{"formula": "ordered Na₀.₇₅Li₀.₂₅S", "sg": "P-6m2, #187", "case": "(11-20) face, 6.5 Å thick film", "xc": "LDA", "ionization energy [eV]": 4.20}
{"formula": "In2Ga3AsN4", "sg": "P1", "xc": "PET-MAD-S 1.6 (machine-learned potential)", "cell volume per atom [Å³/atom]": 14.8}
{"formula": "delafossite PtCoO₂", "xc": "PBEsol", "density of electronic states g(E) within roughly 0.4 eV on either side of the Fermi level [states/eV per atom]": 0.264}
{"formula": "LuIn₃", "sg": "Pm-3m, #221", "case": "(111) face, 5.2 Å thick film", "xc": "SCAN", "remark": "doubtful: it includes the strain energy of another functional's geometry", "surface energy γ [J/m^2]": 0.82}
{"formula": "CaMgRb₂F₆", "sg": "Fm-3m, #225", "xc": "PBE", "cell volume per atom [Å³/atom]": 16.0}
{"formula": "wurtzite AlN", "sg": "P6₃mc, #186", "case": "(11-20) face, 6.3 Å thick film", "xc": "PBE", "CBM depth below vacuum [eV]": 3.09, "measured": "AlN (P63mc): electron affinity = 1.9 eV"}
{"formula": "ordered W₀.₂₅Mo₀.₇₅Te₂", "sg": "Imm2, #44", "xc": "rev-vdW-DF2", "calculated width of the largest electronic gap close to E_F [eV]": 0.726, "calculated occupied-unoccupied gap [eV]": 0.726}
{"formula": "W₂MoSi₆", "case": "thin (001)-oriented layer, film thickness ca. 10 Å, Miller indices {100} in the underlying tetragonal lattice, Hf substitution at the outermost W positions", "xc": "PBE", "calculated bandgap [eV]": 0.00}
{"formula": "InBi", "sg": "P4/nmm, #129", "xc": "PBE", "unit-cell parameter a [Å]": 4.961, "c-axis lattice parameter [Å]": 5.087, "mass density [g/cm^3]": 8.589, "mean NN distance [Å]": 3.158, "min. internuclear distance [Å]": 3.158, "measured": "a = 5.015, c = 4.771 Å (B10)"}
{"formula": "Sb₆STe₈", "sg": "C2/m, #12", "xc": "PET-OMat-S+D3(BJ) (machine-learned potential)", "minimum optical phonon frequency ω_min at the Γ point (imaginary modes negative) [1/cm]": 35.15}
{"formula": "RhAsI", "sg": "P3m1, #156", "case": "2D sheet, 3-layer", "xc": "r2SCAN", "remark": "doubtful", "work function Φ [eV]": 4.79}
{"formula": "L12-ordered Pt₃Ni", "case": "(111) face, 4.5 Å thick film", "xc": "MEAM (force field)", "remark": "not the ground state", "surface energy γ [J/m^2]": 1.68}